Calculated properties

| Crystal | Space group | System | Method | Remark | Conduction band minimum below the vacuum level [eV] |
|---|---|---|---|---|---|
| HgSnS | P21/m | (010) surface, 9.9 Å film | HSEsol | - | 3.96 |
| (010)-oriented Ga1 In3 P1 Sb3 surface | #8 | d_slab = 6.6 Å | HSE06 hybrid DFT | - | 4.34 |
| (100)-oriented Ga1 In4 N5 surface | #44 | d_slab = 5.2 Å | DFT-LDA | - | 4.85 |
| (110)-oriented As2 B1 Cs3 surface | #15 | d_slab = 20.2 Å | r2SCAN meta-GGA | - | 0.91 |
| (010)-oriented Cs2 Pd1 Sb2 surface | #63 | d_slab = 15.1 Å | HISS | doubtful: the k-points may have missed a band edge, or a crossing of bands | 1.25 |
| F8 Ge2 Zr1 | #12 | 2D sheet, 3L | r2SCAN+rVV10 | - | 2.53 |
| (100)-oriented layered perovskite Sr2RuO4 surface | - | d_slab = 3.8 Å | HISS+SOC | doubtful | 2.76 |
| MgCN2 | Pnma | (010) surface, 4.9 Å film | DFT-LDA | - | 2.24 |